Simulation summary

- Cu(111) (clean surface), TiBr4 adsorbed on a full inhibitor layer of butanethiol (bound by BuSH → C4H9S* + ½ H2; 6.1 per nm²), 1.48 nm² periodic slab, gas held at 10 Pa: transition-state theory on optB88-vdW//r2SCAN+rVV10 (remark: not checked against measurements; with estimated vibrations) log10(θ) at adsorption-desorption equilibrium for the intact molecule, 400 °C, reactions ignored -8.8
- amorphous HfO2 with 6.7 OH per nm², reaction O-H* + ZnEt2 → O-ZnEt* + C2H6 (ZnEt2 = diethylzinc) at a full inhibitor layer of butanethiol (bound by BuSH + OH* → C4H9S* + H2O; 3.3 per nm²), less one molecule per cell,, 1.19 nm² cell, gas at 10 Pa: transition-state theory on ωB97M-V//r2SCAN+rVV10 (remark: not checked against measurements; one patch of a glass that a learned potential made; with estimated vibrations) log10(net TOF / s⁻¹) at 150 °C, without competing reactions 0.3, log10(net TOF / s⁻¹) at 250 °C, without competing reactions 0.1, log10(net TOF / s⁻¹) at 350 °C, without competing reactions 0.0
- bare TiN(100), reaction [C6H5N]H* + Y(MeCp)3 → [C6H5N]Y(MeCp)2* + MeCpH (Y(MeCp)3 = tris(methylcyclopentadienyl)yttrium) at a full inhibitor layer of aniline (bound by aniline → C6H6N* + ½ H2; 4.5 per nm²), less one molecule per cell,, 1.78 nm² cell, gas at 10 Pa: transition-state theory on r2SCAN+rVV10 (remark: not checked against measurements; from a constrained structure, not a true saddle; with estimated vibrations) log10 of the prefactor of the reaction from the adsorbed state in s⁻¹ at 250 °C 12.0, log k (base 10, k in s⁻¹) for the surface reaction from the adsorbed state at 250 °C -23.6
- amorphous SiO2 with 4.1 OH per nm², reaction O-[C3H9Si]* + Cu(hfac)2 → O-Cu(hfac)* + [C3H9Si]hfac (Cu(hfac)2 = bis(hexafluoroacetylacetonato)copper) at a full inhibitor layer of (dimethylamino)trimethylsilane (bound by SiMe3(NMe2) + H* → SiC3H9* + C2H7N; 2.8 per nm²), 1.45 nm² cell: HSE06-D3(BJ)//r2SCAN+rVV10 (remark: not checked against measurements; one patch of a glass that a learned potential made; the slab has a lower form) transition-state energy relative to the separated reactants 2.10 eV, energy of the adsorbed products relative to the separated reactants 1.14 eV, ΔE, separated reactants → separated products 0.94 eV
- Si(100)-(2×1), with one Cl on each dimer atom, reaction Hf(NEtMe)4 → Hf(NEtMe)3* + NEtMe* (opening one of the surface's Si-Si bonds; Hf(NEtMe)4 = tetrakis(ethylmethylamido)hafnium), 1.18 nm² cell: ωB97M-V//r2SCAN+rVV10 (remark: not checked against measurements) energy of the adsorbed products relative to the separated reactants 0.97 eV
- hydroxylated m-ZrO2(-111) with 4.5 × 10¹⁴ bridging OH/cm², tricarbonyl(trimethylenemethane)ruthenium adsorbed on a full inhibitor layer of ethanol (bound by EtOH + OH* → C2H5O* + H2O; 4.5 per nm²), less one molecule per cell,, 1.33 nm² periodic slab, gas held at 10 Pa: transition-state theory on r2SCAN+rVV10 (remark: not checked against measurements; with estimated vibrations) log10(θ) at adsorption-desorption equilibrium for the intact molecule, 250 °C, reactions ignored -5.3
- bare Mo(110), reaction [C4H9S]* + MoO2(acac)2 → acac* + [C4H9S]MoO2(acac) (MoO2(acac)2 = bis(acetylacetonato)dioxomolybdenum) at a full inhibitor layer of butanethiol (bound by BuSH → C4H9S* + ½ H2; 5.9 per nm²), less one molecule per cell,, 1.54 nm² cell, gas at 10 Pa: transition-state theory on rev-vdW-DF2//r2SCAN+rVV10 (remark: not checked against measurements; from a constrained structure, not a true saddle; the top may be a constrained point on the way into the layer; with estimated vibrations) log k (base 10, k in s⁻¹) for the surface reaction from the adsorbed state at 250 °C -20.0
- β-Si3N4(0001) with 6.0 OH and 6.0 NH per nm², carrying the product of O-H* + Ru(EtCp)(NC4H4) → O-Ru(EtCp)* + pyrrole, reaction Ru(EtCp)* + H2 → RuH* + EtCpH, 1.50 nm² periodic slab, gas held at 10 Pa: transition-state theory on ωB97M-V//r2SCAN+rVV10 (remark: not checked against measurements; a spin crossing wasn't calculated; the saddle may be that of another motion; the slab has a lower form; with estimated vibrations) log k (base 10, k in s⁻¹) for the surface reaction from the adsorbed state at 250 °C -32.9
- Ru(0001) (clean surface), bis(ethylcyclopentadienyl)ruthenium adsorbed on a full inhibitor layer of (tert-butyl)(dimethylamino)dimethylsilane (bound by SiMe2(tBu)(NMe2) → SiC8H20N* + ½ H2; 1.9 per nm²), less one molecule per cell,, 1.57 nm² periodic slab, gas held at 10 Pa: transition-state theory on optB88-vdW//r2SCAN+rVV10 (remark: not checked against measurements; the inhibitors move aside, over an unknown barrier; with estimated vibrations) log10(θ) at adsorption-desorption equilibrium for the intact molecule, 250 °C, reactions ignored 0.0
- SiC (4H polytype, (0001) surface, one OH bound to each top Si), reaction O-H* + Hf(MeCp)2Me(OMe) → O-Hf(MeCp)2Me* + MeOH (Hf(MeCp)2Me(OMe) = methoxo(methyl)bis(methylcyclopentadienyl)hafnium), 0.98 nm² surface unit cell: rev-vdW-DF2//r2SCAN+rVV10 (remark: not checked against measurements; on the hexagonally stacked one of this polytype's two terraces) ΔE, separated reactants → separated products 0.82 eV
- bare Pt(111), reaction Ru(cymene)(chd) → Ru(chd)* + cymene* (Ru(cymene)(chd) = (1,3-cyclohexadiene)(p-cymene)ruthenium), 1.07 nm² cell, gas at 10 Pa: transition-state theory on r2SCAN+rVV10 (remark: this method missed its lab check on sticking probabilities; crowded by its periodic images; from a constrained structure, not a true saddle; its electronic state is in doubt; the adsorbed molecule has a nearly broken bond; with estimated vibrations) Arrhenius E_a of the reaction from the adsorbed state at 250 °C 0.56 eV, log10 of the prefactor of the reaction from the adsorbed state in s⁻¹ at 250 °C 12.6, log k (base 10, k in s⁻¹) for the surface reaction from the adsorbed state at 250 °C 7.2, log₁₀ of the forward reaction rate per surface site (s⁻¹) at 250 °C, back reaction ignored 4.1
- amorphous Al2O3 film surface with an areal OH density of 7.2/nm², reaction O-H* + WOCl4 → O-WOCl3* + HCl at a full inhibitor layer of aniline (bound by aniline + OH* → C6H6N* + H2O; 4.5 per nm²), less one molecule per cell,, 1.11 nm² surface unit cell: optB88-vdW//r2SCAN+rVV10 (remark: not checked against measurements; one patch of a glass that a learned potential made; the slab has a lower form) ΔE, separated reactants → separated products 0.87 eV
- ZnO(0001) (wurtzite, hydroxylated, bridging OH 5.6/nm²), bis(cyclopentadienyl)ruthenium adsorbed, 1.08 nm² surface unit cell: rev-vdW-DF2//r2SCAN+rVV10 (remark: not checked against measurements; the polar slab has an unscreened field) molecular ΔE_ads (negative for binding) -0.57 eV
- amorphous WO3 with 4.1 OH per nm² (a model of tungsten's native oxide), carrying the product of Mo(PhEt)2 → Mo(PhEt)* + PhEt, reaction Mo(PhEt)* + H2 → MoH(PhEt·H)*, 1.46 nm² surface unit cell: rev-vdW-DF2//r2SCAN+rVV10 (remark: not checked against measurements; one patch of a glass that a learned potential made; the precursor's own reaction is doubtful) energy of the adsorbed products relative to the separated reactants 0.00 eV
- a-MoO3 with 4.1 OH/nm² (Mo native oxide model), MoO2Cl2 adsorbed on a full inhibitor layer of pyridine (bound by pyridine → C5H4N* + H*; 2.0 per nm²), less one molecule per cell,, 1.46 nm² surface unit cell: r2SCAN+rVV10 (remark: a better pose may have been missed; its electronic state is in doubt; one patch of a glass that a learned potential made) shortest oxygen–hydrogen distance, from the molecule to the surface 1.54 angstrom, shortest molybdenum–oxygen distance, from the molecule to the surface 2.00 angstrom, vertical distance of the precursor's Mo above the undisturbed layer's highest heavy atom -0.3 angstrom, Bader net charge of the adsorbate -0.19 e
- hexagonal-phase La2O3(0001) hydroxylated to 10.0 OH groups/nm², tetrakis(dimethylamido)hafnium adsorbed on a full inhibitor layer of aniline (bound by aniline + OH* → C6H6N* + H2O; 3.3 per nm²), 1.20 nm² surface unit cell: HSE06-D3(BJ)//r2SCAN+rVV10 (remark: not checked against measurements; the slab has a lower form; the surface has many forms, and lower ones may exist) molecular ΔE_ads (negative for binding) -0.85 eV
- Co(0001) (clean surface), reaction Ru(acac)3 → Ru(acac)2* + acac* (Ru(acac)3 = tris(acetylacetonato)ruthenium), 1.47 nm² surface unit cell: rev-vdW-DF2//r2SCAN+rVV10 (remark: r2SCAN+rVV10 missed its lab check on barriers; from a constrained structure, not a true saddle) transition-state energy relative to the separated reactants -1.87 eV
- bare W(110), reaction Y(MeCp)3 → C18H20Y* + H* (by C-H scission; Y(MeCp)3 = tris(methylcyclopentadienyl)yttrium) at a full inhibitor layer of (dimethylamino)trimethylsilane (bound by SiMe3(NMe2) → SiC5H14N* + ½ H2; 2.0 per nm²), less one molecule per cell,, 1.48 nm² cell: r2SCAN+rVV10 length of the reacting C–H bond in the transition-state structure 1.38 angstrom, length of the reacting H–W bond in the transition-state structure 1.90 angstrom, length of the reacting C–W bond in the transition-state structure 2.29 angstrom
- Ta(110) (clean surface), (dimethylamino)trimethylsilane adsorbed, 1.23 nm² periodic slab, gas held at 10 Pa: transition-state theory on optB88-vdW//r2SCAN+rVV10 (remark: not checked against measurements) log10(θ) at adsorption-desorption equilibrium for the intact molecule, 250 °C, reactions ignored -4.7